{"formula": "ZrS2Br2", "sg": "P-1", "xc": "rVV10", "average volume per atom [Å³/atom]": 26.6}